{"formula": "Zn4Ni15Ge(103)", "sg": "No. 123", "xc": "r2SCAN", "γ_surf [J/m²]": 2.30}
{"formula": "Al4Se3", "sg": "No. 58", "xc": "r2SCAN+rVV10", "density [g/cc]": 3.77, "decomposition energy (negative if stable) [meV/atom]": 255, "cohesion energy [eV per atom]": 3.75}
{"formula": "MoTiB2(113)", "sg": "No. 38", "xc": "r2SCAN", "γ_surf [J/m²]": 3.53}
{"formula": "calcium ferrite-type Al2CaO4", "sg": "No. 62", "xc": "a learned potential, on slabs that it relaxed and DFT didn't", "Wulff-averaged surface energy from slabs optimized by a machine learning interatomic potential without DFT relaxation [J/m²]": 1.70, "relative area of the predominant {hkl} family on the equilibrium crystal shape (ECS), from MLIP-optimized slabs without DFT reoptimization [%]": 40, "Wulff shape flatness (MLIP-relaxed slabs, no DFT relaxation)": 1.17, "Wulff shape elongation (MLIP-relaxed slabs, no DFT relaxation)": 1.037, "sphericity of the equilibrium crystal shape from slabs relaxed with a machine-learning potential rather than DFT": 0.95}
{"formula": "Ga3IrBa", "sg": "No. 74", "xc": "RPBE", "remark": "−1.19 eV on another face", "CO adsorption energy (RPBE) [eV]": -0.95}
{"formula": "HoO2H2Br(001)", "sg": "No. 11", "xc": "HSE06, as a correction to r2SCAN+rVV10", "remark": "4f levels left out", "IP_HSE06 [eV]": 7.52, "HSE06 electron affinity of the most stable surface [eV]": 2.33}
{"formula": "AlAgSc4Si4(310)", "sg": "No. 83", "xc": "r2SCAN", "γ_surf [J/m²]": 1.46}
{"formula": "InZnPS", "sg": "No. 160", "case": "gap: HSE06, wavelength: 589, thickness: 500", "xc": "r2SCAN with independent particles and HSE06's gap, at long wavelengths", "static refractive index in the independent-particle approximation": 2.64, "zero-frequency birefringence at the independent-particle level": 0.031}
{"formula": "PdLaSb2", "sg": "No. 129", "xc": "r2SCAN+rVV10", "density [g/cc]": 7.93, "decomposition energy (negative if stable) [meV/atom]": 10, "cohesion energy [eV per atom]": 4.56, "N(EF) [per eV per atom]": 0.68}
{"formula": "HfAl4C4", "sg": "P-3m1", "case": "interstitial S", "xc": "r2SCAN", "interstitial sulfur binding energy [eV]": -2.96, "relaxation volume of one S interstitial [Å^3]": 20.8, "S-induced change in net cell magnetic moment (one atom added) [Bohr magnetons]": 0.00}
{"formula": "Ti8CrLa7Sb8O48(11-20)", "sg": "No. 149", "xc": "r2SCAN", "remark": "perhaps lowered by a distortion", "γ_surf [J/m²]": 1.89}
{"formula": "Tl2Zr4S", "sg": "No. 12", "xc": "r2SCAN", "shear modulus [GPa]": 46, "E [GPa]": 120}
{"formula": "Zn2Ca3Li2P4", "sg": "No. 12", "xc": "r2SCAN+rVV10", "volume [Å^3/atom]": 19.6}
{"formula": "Ni12ScB6", "sg": "No. 36", "xc": "PBEsol", "shear modulus [GPa]": 90, "E [GPa]": 237}
{"formula": "AlRuY", "sg": "No. 62", "xc": "r2SCAN+rVV10", "enthalpy of formation [eV per atom]": -0.58}
{"formula": "TiHf2N", "sg": "No. 194", "xc": "r2SCAN", "enthalpy of formation [eV per atom]": -0.94}
{"formula": "SnAl4O7", "sg": "No. 31", "xc": "HSE06", "computed Eg (direct) [eV]": 5.06, "computed Eg^SOC [eV]": 4.66, "density [g/cc]": 3.41, "decomposition energy (negative if stable) [meV/atom]": 94}
{"formula": "RuAsTe", "sg": "P21/c", "xc": "r2SCAN+rVV10", "density [g/cc]": 8.52, "decomposition energy (negative if stable) [meV/atom]": -51, "cohesion energy [eV per atom]": 4.58, "experimental value": "density = 8.58 g/cm³ (arsenopyrite type, 298 K, X-ray density)"}
{"formula": "Ga3AlN4", "sg": "Cm", "xc": "a fit to the RPA's screening (on r2SCAN's bands)", "reciprocal screening length [Å⁻¹]": 1.42}
{"formula": "AlB2-type Ga2Ca", "sg": "No. 191", "xc": "r2SCAN", "density [g/cc]": 4.35, "decomposition energy (negative if stable) [meV/atom]": 20, "cohesion energy [eV per atom]": 3.17, "N(EF) [per eV per atom]": 0.45}
{"formula": "InCo5Ca24O36", "sg": "No. 147", "xc": "r2SCAN+U", "computed electronic band gap [eV]": 0.75}
{"formula": "MoTaN", "sg": "No. 129", "xc": "PBEsol", "shear modulus [GPa]": 185, "E [GPa]": 466}
{"formula": "Bi2TbO4Br", "sg": "No. 123", "xc": "HSE06", "remark": "4f levels left out", "computed Eg (direct) [eV]": 2.84}
{"formula": "VTiO4(111)", "sg": "No. 20", "xc": "r2SCAN+U+rVV10", "γ_surf [J/m²]": 0.94}